Calculated properties

| Crystal | Symmetry | Case | Theory | Remark | E_form [eV atom⁻¹] | expt. |
|---|---|---|---|---|---|---|
| Ti2Ni2GeSi | Pmn21 | - | DFT-PBEsol | - | -0.83 | - |
| Bi3SbO2S4 | - | 2D slab | SevenNet-l3i5 (machine-learned potential) | - | -0.62 | - |
| orthorhombic CaCl2 | Pnnm | - | PET-OMat-S (machine-learned potential) | - | -2.59 | formation enthalpy = -2.75 eV/atom (CaCl2 type) |
| magnesium aluminum oxide spinel | Fd-3m, No. 227 | - | MACE-MPA-0+D3(BJ) (machine-learned potential) | - | -3.21 | formation enthalpy = -2303.6 kJ/mol (spinel, 298 K) |
| InGaS3 | Cc, No. 9 | - | DFT (r2SCAN) | - | -0.77 | - |
| MgHgCd2Te4 | I-4 | - | DFT (r2SCAN) | doubtful: it includes the strain energy of another functional's geometry | -0.58 | - |
| MnP-type NiSi | Pnma | - | vdW-DF-cx | doubtful: it includes the strain energy of another functional's geometry | -0.54 | formation enthalpy = -89.6 kJ/mol (298 K) |
| Hg8SeS3Te4 | P3m1, No. 156 | - | PET-OMat-S (machine-learned potential) | - | -0.12 | - |